Calculated properties

With HSE06, we obtain for Rb$_2$LiScCl$_6$ in Fm-3m a calculated E$_{gap}$ of 5.35 eV.